formula & symmetry & functional & computed band gap Eg [eV] \\
\hline
AgAsF4 & Pmn21 & HSE06@PBE & 4.06 \\